DFT results

DFT-PBEsol gives H(N) in WC-type tantalum nitride (remark: not checked against measurements) a minimum principal component of the elastic dipole tensor (positive = expansive) of -2.3 eV, an intermediate principal elastic dipole component (sign convention: positive = expansive) of 1.0 eV and a maximum eigenvalue of the elastic dipole tensor P_ij (positive = expansive) of 8.3 eV.
DFT-r2SCAN predicts that Ta(Hf) in monoclinic hafnium oxide (ground-state configuration in each charge state) (remark: not checked against measurements) has a P_min (q = +1, E_F at VBM), lowest principal value of the elastic dipole tensor P_ij (P > 0 for expansion) of -7.8 eV, an elastic dipole P_mid (intermediate eigenvalue, positive for outward expansion of the crystal), charge +1, E_F = VBM of -3.9 eV and a largest principal value of the elastic dipole tensor in charge state +1 with the Fermi level at the VBM (positive for lattice expansion) of -2.7 eV.